DFT results

crystal; space group; system; functional; remark; isotropic ⁶⁹Ga hyperfine coupling a [MHz]; axial ⁶⁹Ga hyperfine coupling b (A∥ = a + 2b) [MHz]
wurtzite GaN; P63mc; O on N's site next to a vacancy of Ga, charge +1, spin 3/2, about Cs symmetry, nucleus: Ga with 4 N at 1.93 to 1.94 Å, 1.94 Å from the atom with the most spin, mean of 2 alike; r2SCAN on HSE06 geometries; "a state with opposed spins is lower; the ground state is unsure; the isotropic part lacks core polarization; in a test radical the isotropic part was over 25% off the all-electron value"; -35.0; 1.04
β-Ga2O3; C2/m, #12; defect pair of a N substitutional on O and a N substitutional on O (N_O–N_O), charge +1, spin 1/2, on the O site with 3 Ga at a mean 1.87 Å and the O site with 3 Ga at a mean 1.87 Å, about C2h symmetry, nucleus: Ga with 6 O at 1.93 to 2.08 Å, 3.74 Å from the atom with the most spin, mean of 4 alike; DFT-HSE06; "this charge is never the stable one; the isotropic part lacks core polarization"; -4.37; 0.38
ZnGaInO4; P2/m, #10; P substitutional on O (P_O), Ga and Zn ordered in rows, charge +2, spin 1/2, on the O site with 2 Ga and 2 Zn at a mean 2.03 Å, about C1 symmetry, nucleus: Ga with 4 O at 1.85 to 2.18 Å and 1 P at 2.32 Å, 2.32 Å from the atom with the most spin; PBEsol on HSE06 geometries; "this charge is never the stable one; the isotropic part lacks core polarization"; 20.3; 7.66